Simulation summary

At the rev-vdW-DF2 level, bis(N,N'-diisopropylacetamidinato)nickel adsorbed on bare Cu(111) (coverage 0.67 per nm², intact) (remark: the same calculation in r2SCAN+rVV10 missed its lab check) shows a binding energy to the surface (negative if bound) of -1.90 eV.
At the RPBE//r2SCAN+rVV10 level, the reaction O-H* + AlMe3 → O-AlMe2* + CH4 (first ligand exchange) on a-InGaZnO4 with 6.9 OH/nm² (periodic surface cell, 1.16 nm²) (remark: r2SCAN+rVV10 missed its lab check on barriers; one patch of a glass that a learned potential made) shows an activation barrier relative to the adsorbed state of 0.49 eV, a transition-state energy relative to the separated reactants of -0.26 eV and a reverse barrier from the adsorbed products of 1.91 eV.
At the ωB97X-D3(BJ) level, the reactant complex of the gas-phase oxidative addition Ru(C2H5)Cp(CO) + HCl → RuH(C2H5)CpCl(CO) (singlet spin state) shows a d(Cl–H) for the bond broken by the reaction of 1.31 Å, a MBO(Cl–H) for the bond broken during the reaction of 0.89, a r(Ru–Cl) for the bond made in the reaction of 3.79 Å, a Mayer bond order of the new Ru–Cl bond made by the reaction of 0.04, a r(Ru–H) for the bond made in the reaction of 2.50 Å and a Mayer bond order of the new Ru–H bond made by the reaction of 0.05.
At the r2SCAN-D4/SMD//B3LYP-D4 level, the Si(SiH3)(SnH3)(OH)-SiH3/OH⁻ etch reaction (SiGeSn cluster model, Si-Si bond breaking, aqueous) (explicit solvation by 3 further H2O, 1 mol dm⁻³ etchant, by an associative mechanism) (remark: this method missed its lab check; the change with temperature is unreliable) shows a per-bond log10 TST rate (rate in s⁻¹) for 1 M etchant at T = 80 °C of 4.8.
According to HISS, an N DB with two Si back bonds and one Ga back bond near the Si3N4/GaN interfaces on the polar faces (1.3 Å into the amorphous Si3N4 from interface 1, the Ga face, (0001), of GaN against Si3N4, total charge +1, reaction: N-H + H on an anion → bare N + H2) (remark: one path at one site in one model; the bonds that change differ from those named; the end is hardly a minimum; a lower spin state wasn't relaxed; not checked against measurements) has an energy change of the reaction (products minus reactants) of 5.92 eV.
According to r2SCAN+SOC + Boltzmann transport with a constant mean free path, LaMg2Cu9 (space group P63/mmc) (r2SCAN structure) (remark: not checked against measurements) has a transverse orbital magnetoresistance Δρ/ρ at Bλ = 100 T nm (averaged over three axes) of 9.8 %, a transverse orbital magnetoresistance Δρ/ρ at Bλ = 1000 T nm (averaged over three axes) of 170 %, a three-axis-averaged longitudinal orbital magnetoresistance at Bλ = 100 T·nm of 2.9 % and a three-axis-averaged longitudinal orbital magnetoresistance at Bλ = 1000 T·nm of 32 %.
At the r2SCAN+rVV10 level, h-BN monolayer, free-standing, with a 21.8° tilt grain boundary of 5- and 7-membered rings with like-atom N-N bonds, and one In atom (as adsorbed, incident from above, supercell with 96 atoms in the sheet) (remark: the cell has a second, opposite boundary) shows a highest occupied eigenvalue aligned to the electrostatic vacuum potential on the atom's side of -5.10 eV and a lowest unoccupied eigenvalue aligned to the electrostatic vacuum potential on the atom's side of -3.30 eV.
At the HSE06 on r2SCAN geometries level, an O atom (bonded to 1 In and 2 Ga; 3.74 Å from the defect) at interstitial H (charge -1; as H on metal; nearest metals Ga at 1.8 Å, In at 1.9 Å, Ga at 2.8 Å, In at 3.1 Å and In at 3.3 Å) in amorphous multicomponent oxide with In, Ga and Zn cations in a mole ratio of 2:2:1 (remark: such values missed their lab check; a learned potential made the glass; usually not the lowest form at this charge) shows a ¹⁷O QCC (C_Q) of 5.80 MHz.
According to DFT-r2SCAN, the Ni vacancy on the Al/Ni-terminated (110) surface of CsCl-type NiAl (ideal bulk termination) (remark: this method missed its lab check on pure metals' adatoms) has an energy barrier to migration parallel to [001] of 2.16 eV, a diffusion activation energy parallel to [001], including the defect formation energy, for the stoichiometric crystal at 300 °C of 2.89 eV, a migration barrier across [001] of 1.90 eV and an activation energy for diffusion perpendicular to [001] (formation + migration), stoichiometric crystal at 300 °C of 2.63 eV.
At the LAK on r2SCAN geometries level, a Zn atom (neighbours O at 1.94, 1.97, 2.00 and 2.37 Å; nearest metal Ga at 2.84 Å; 2.07 Å from the defect) at an O vacancy (charge +1; the missing O was bonded to 1 Ga and 3 Zn; nearest metals Ga at 1.7 Å, Zn at 2.1 Å, Zn at 2.4 Å, Zn at 2.7 Å and Zn at 3.3 Å) in amorphous multicomponent oxide with In, Ga and Zn cations in a mole ratio of 1:3:6 (remark: not checked against measurements; a learned potential made the glass; the isotropic part lacks core polarization; this form is never the stable one in HSE06) shows an isotropic part of the ⁶⁷Zn hyperfine interaction of 19.1 MHz, a ⁶⁷Zn hyperfine tensor eigenvalue closest to zero of 14.9 MHz, a ⁶⁷Zn hyperfine tensor eigenvalue of second-largest magnitude of 19.3 MHz and a largest-magnitude ⁶⁷Zn A-tensor principal component of 23.0 MHz.
At the LAK on r2SCAN geometries level, the F-43m SiGe host with gallium incorporated at 0.926% of the germanium lattice positions (2.2×10²⁰ cm⁻³) (ordered alloy, periodically repeated neutral dopants, lattice constants fixed at the undoped r2SCAN values, no SOC) (remark: the same calculation in HSE06 missed its lab check) shows a theoretical band gap change of the undoped host at the same hole concentration in a jellium background of 0.004 eV, an optical effective mass of the undoped host with the same number of holes in a jellium background of 0.305 mₑ and an unscreened plasmon energy of the undoped host at matched hole density in a homogeneous neutralizing background of 0.991 eV.
According to transition-state theory on rev-vdW-DF2 with r2SCAN+rVV10's prefactor, a single Bi adatom on monolayer MoS2 (remark: the same calculation in r2SCAN+rVV10 missed its lab check on barriers; only a scale, as the barrier is under 3 kT) has a rate constant k_hop(25 °C) per path, easiest direction of 1.1e+11 s⁻¹, a rate constant k_hop(100 °C) per path, easiest direction of 1.5e+11 s⁻¹, a rate constant k_hop(250 °C) per path, easiest direction of 2.1e+11 s⁻¹ and a rate constant k_hop(400 °C) per path, easiest direction of 2.6e+11 s⁻¹.
At the r2SCAN with HSE06 band edges + a polaron self-interaction correction level, a hafnium-on-niobium substitution in ferroelectric lithium metaniobate (remark: such peaks were too low in GaN; this method missed its lab check on levels) shows an emission maximum assuming radiative electron capture by a center of charge 0 of 2.64 eV.
According to harmonic transition-state theory on r2SCAN+rVV10//rev-vdW-DF2, the reaction SiH3OC(CH3)(CHC(CH3)(O))* → acac* + SiH3* on Mo(321) (acac: acetylacetonate) (remark: the same calculation in rev-vdW-DF2 missed its lab check on barriers; it probably has a faster way to split) has a log10(k_rev/s⁻¹) at 300 °C, per site at unit coverages of -2.7 and a log10 of the reactive sticking probability at 300 °C of 0.0.
According to DFT-r2SCAN, CaCdPt (space group Pnma) (lattice parameters b < a < c) has a lattice parameter a of 7.257 Å, a cell length b of 4.285 Å and a lattice parameter c of 8.523 Å.
According to CCSD(T)//ωB97X-D3(BJ), the gas-phase dissociative electron attachment e⁻ + ZrCl → Zr + Cl⁻ (remark: not checked against measurements; a ground state's spin is unsure; an atom's spin-orbit lowering may be too small) has a 0 K thermochemical threshold energy of 0.96 eV.
At the r2SCAN on r2SCAN+rVV10 geometries level, a C atom (in C4H12NSi; bonded to 3 H and N; one of 2 alike) of the adsorbed product of the step O-H* + SiMe2(NMe2)2 → O-SiMe2(NMe2)* + HNMe2 on hydroxylated monoclinic HfO2(-111) surface (2.3 terminal OH/nm², 2.3 bridging OH/nm²) (coverage = 0.76/nm2) (remark: the product may have lower forms) shows an atoms-in-molecules (AIM) charge on C in the ground state of 0.28 e, a Q_Bader of C (final state, incl. core-hole charge) of -0.81 e, a change in adsorbate Bader electron population from the ground state to the core-hole state (overestimates electron transfer) of 0.13 and a max–min spread in initial-state C 1s chemical shifts among like atoms of 0.15 eV.
At the a mean-field microkinetic model on rev-vdW-DF2 (worse than guessing on published processes) level, thermal ALD of Ir on Ir(111) from Ir(EtCp)(CO)2, then H2O2 (doses: 10 Pa for 2 s then 100 Pa for 10 s, with 5 s purges) (remark: this model missed its lab check; the precursor already loosens a ligand as it lands; the model has no sink for the precursor's carbon, so any that stays limits growth; self-limited growth; the outcome rests on a by-product's vapour pressure, which is very unsure) shows a net number of Ir atoms deposited per unit area per cycle at 400 °C of 20 atoms/nm².
According to DFT-r2SCAN, an O atom (bonded to 2 Ga and 1 Zn; 2.53 Å from the defect) at an O vacancy holding two H (charge +2; as one H on metal and a hydroxyl; the missing O was bonded to 3 Ga; nearest metals Ga at 1.6 Å, Ga at 2.0 Å, Ga at 2.3 Å, Zn at 3.1 Å and Ga at 3.2 Å) in amorphous Ga-Zn-O with Ga:Zn = 2:1 (remark: not checked against measurements; a learned potential made the glass; without the cell's charged background, about 0.2 eV higher per unit of positive charge; with the core hole its sign may differ) has an O 1s BE shift (initial state only) vs. mean O BE of the defect-free film of 0.22 eV and an initial-state contribution to the O 1s binding energy shift, referenced to the same atom with no defect present of 0.14 eV.
At the DFT-HSE06 level, interstitial Os in diamond cubic Si (space group Fd-3m) (charge 0, spin 1, about Td symmetry, nucleus: Si with 4 Si at 2.35 to 2.36 Å, 5.95 Å from the atom with the most spin, mean of 12 alike) (remark: the isotropic part lacks core polarization) shows a ²⁹Si principal hyperfine coupling constant (smallest in magnitude) of -3.31 MHz, a median-magnitude eigenvalue of A(²⁹Si) of -3.35 MHz and a largest-magnitude principal component of A(²⁹Si) of -4.38 MHz.
At the ωB97M-V//ωB97X-D3(BJ) level, gas-phase bond cleavage in IrOI⁻ yielding IrI + O⁻ (remark: not checked against measurements; unsure, as CCSD(T) disagrees; a ground state's spin is unsure) shows a ΔE_diss(0 K) of 5.91 eV.
At the DFT-PBEsol level, Co substituting for Si at the coincidence interface of B20 CoSi(001) with Ti(0001) (one antisite atom per 1.15 nm², matched at 6:15 surface cells, rotated by 0°, Ti strained by 3.4% and -0.5%) (remark: the same calculation in r2SCAN missed its lab check; an idealized interface, with no sites tried inside the Ti; the partner has distorted; a lower structure may exist; the interface was relaxed in a higher electronic state; the conductor would break within itself first) shows a ΔW_sep per antisite (Rice–Wang), antisite on the CoSi fracture surface, negative if embrittling of 0.33 eV.
According to r2SCAN on r2SCAN+rVV10 geometries, a free-standing (111) film of 4 cation layers cut from cubic (Fm-3m) ZrO2 (bare, held to its symmetry) (remark: not checked against measurements) has a parent bulk phase energy with the monoclinic (P21/c) bulk set to zero of 167.6 meV per cation.
At the DFT-r2SCAN level, a nickel-on-tin substitution in rutile tin(IV) oxide (space group P42/mnm) shows a shortest Ni–O separation, defect charge -2 of 2.05 Å and a Δr(Ni) from the lattice site, q = -2 of 0.00 Å.